Simulation summary

- La2Pt4Ga3Al3 (space group P6/mmm): PBEsol volume per atom 18.2 Å^3/atom